1. tetragonal ZrLaGe (I4/mmm, No. 139), $\mathrm{Sn_{Ge}}$, 1 in 10: DFT (r2SCAN) substitution energy E$_{sub}$ 0.4 eV
2. monoclinic HgCuF$_5$ (C2/m, No. 12), $\mathrm{Al_{Hg}}$, 1 in 4: DFT (r2SCAN) substitution energy E$_{sub}$ -8.7 eV
3. orthorhombic BiAsSe (Pnma, No. 62), $\mathrm{Te_{As}}$, 1 in 8: hybrid DFT (HSE06) (remark: doubtful: it includes the strain energy of another functional's geometry) substitution energy E$_{sub}$ 0.2 eV
4. monoclinic Pb$_7$S$_5$Se$_2$ (C2/m, No. 12), $\mathrm{Sn_{Pb}}$ (site 1 of 4), 1 in 21: MACE-MPA-0 (machine-learned potential) substitution energy E$_{sub}$ 0.3 eV